DFT results

- Al2Cu9In [Immm]: HSEsol (remark: doubtful: it includes the strain energy of another functional's geometry) excess enthalpy over a mechanical mixture of Fm-3m Cu3Al and Fm-3m Cu3In 2.596 meV atom⁻¹